r2SCAN + spin-orbit coupling predicts that valence-band holes in Cu6TaNbS8 (space group P-4m2, No. 115) has a 900 K Seebeck coefficient when doped to 1e+18 carriers per cubic centimeter of 750 μV K⁻¹, a 900 K Seebeck coefficient when doped to 1e+19 carriers per cubic centimeter of 552 μV K⁻¹, a 900 K Seebeck coefficient when doped to 1e+20 carriers per cubic centimeter of 356 μV K⁻¹ and a 900 K Seebeck coefficient when doped to 1e+21 carriers per cubic centimeter of 169 μV K⁻¹. r2SCAN + spin-orbit coupling predicts that valence-band holes in Y4Si2O7S3 (space group I41/amd, No. 141) (remark: The holes are so heavy that they may hop rather than move in bands, which the calculation assumes) has a 900 K Seebeck coefficient when doped to 1e+18 carriers per cubic centimeter of 781 μV K⁻¹, a 900 K Seebeck coefficient when doped to 1e+19 carriers per cubic centimeter of 582 μV K⁻¹, a 900 K Seebeck coefficient when doped to 1e+20 carriers per cubic centimeter of 384 μV K⁻¹ and a 900 K Seebeck coefficient when doped to 1e+21 carriers per cubic centimeter of 189 μV K⁻¹.